Q: What does rSCAN give for orthorhombic Ta<sub>2</sub>W<sub>2</sub>CN<sub>3</sub> (space group Fmm2, No. 42) (remark: doubtful: it includes the strain energy of another functional's geometry)?
A: The energy of mixing ΔE<sub>mix</sub> (reference states: TaWN<sub>2</sub> and TaWC<sub>2</sub>, both in space group Pmm2) is -160.4 meV/atom.

Task: estimate the rSCAN result for monoclinic TaWCN (space group Cm, No. 8) (remark: doubtful: it includes the strain energy of another functional's geometry).
Answer: energy of mixing ΔE<sub>mix</sub> (reference states: TaWN<sub>2</sub> and TaWC<sub>2</sub>, both in space group Pmm2) -196.2 meV/atom